First-principles data

We ran r2SCAN+rVV10 on LiCdAl3P4 (P-4m2, No. 115) and found that its net magnetic moment is 0.0 μB/atom.
When 2H-tungsten ditelluride is calculated with r2SCAN+rVV10 (remark: with spin-orbit coupling), the energy above competing phases is 58 meV/atom.
In the lab, AgAlS2 (chalcopyrite, I-42d) shows a density of 3.94 g/cm³. We ran r2SCAN+rVV10 on AgAlS2 (R3m) and found that its density is 4.53 g/cm³, its energy above competing phases is 69 meV/atom and its cohesive energy is 4.10 eV/atom.
We ran DFT (PBEsol) on Ni2InP (Pmmn, No. 59) and found that its volume is 14 Å³/atom.
We ran r2SCAN meta-GGA on LaZn2 (Imma, No. 74) and found that its bulk modulus is 51 GPa.
When PtHfS4 (P-3m1, No. 164) is calculated with r2SCAN+rVV10, the shear modulus is 31 GPa and the Young's modulus is 76 GPa.
We ran r2SCAN+U on WSi2O6 (I-42m, No. 121) and found that its largest atomic moment is 0.82 μB, its magnetisation is 0.00 T and its lead of parallel spins over the best other order is -10 meV per magnetic atom.
We ran r2SCAN meta-GGA on Zr2GaN (P63/mmc, No. 194) (spin-orbit: if heavy) and found that its resistivity at 300 K of a square wire 8 nm wide in r2SCAN, with any correction for spin-orbit coupling is 44.1 μΩ cm.
When erbium orthoborate (111) (P-1, No. 2) is calculated with r2SCAN meta-GGA (remark: 4f levels left out), the ionization energy is 6.6 eV.
When K3Ca2Mo2O8(AsO4) (C2/c, No. 15) is calculated with r2SCAN meta-GGA, the shear modulus is 24 GPa and the Young's modulus is 61 GPa.
When MgAl2Ti3O10 (Cm, No. 8) is calculated with r2SCAN meta-GGA, the density is 3.67 g/cm³, the energy above competing phases is 31 meV/atom and the cohesive energy is 6.47 eV/atom.
When BaAgHSe (P4/nmm, No. 129) is calculated with r2SCAN meta-GGA, the formation energy is -1.0 eV/atom.
We ran r2SCAN+rVV10 on MgGa2Se2Br2 (R-3m, No. 166) (temperature: 300) and found that its lattice thermal conductivity along c at 300 K by the Boltzmann equation in r2SCAN is 0.69 W/(m K).
We ran r2SCAN meta-GGA on KCaAu10 (120) (Pmmm, No. 47) and found that its surface energy is 0.8 J/m2.
We ran r2SCAN+U+rVV10 on strontium nickelate (C2/m, No. 12) and found that its bulk modulus is 130 GPa.
We ran r2SCAN meta-GGA on Ga8Sn2O15 (C2/c, No. 15) and found that its density is 6.56 g/cm³, its energy above competing phases is 177 meV/atom, its cohesive energy is 4.70 eV/atom and its states at Fermi level is 0.18 per eV per atom.